Calculated properties

At the PBEsol on r2SCAN+rVV10 geometries level, an unsupported 6-cation-layer ZrO₂ (1̄11) slab cleaved from the monoclinic P21/c phase (bare, doped with 2 N for O and 1 O vacancy per 44 Å² cell, dopants in the outermost cation layer) (remark: the same calculation in r2SCAN+rVV10 missed its lab check) shows a dopant segregation energy with respect to the film centre (negative if favourable) of -0.490 eV per N.
According to one-shot HSE06 on r2SCAN+rVV10 orbitals and geometries, a free-standing (101) slab of tetragonal (P42/nmc) Hf₀.₅Zr₀.₅O₂ with 6 cation layers (indexed on a 3.6 × 3.6 × 5.2 Å cell, Hf and Zr in alternate planes, bare, doped with 2 N for O and 1 O vacancy per 45 Å² cell, dopants in the outermost cation layer) (remark: the same calculation in r2SCAN+rVV10 missed its lab check; the doped film is only metastable; the doped film is only metastable with the dopants in the middle) has a dopant segregation energy with respect to the film centre (negative if favourable) of -0.317 eV per N.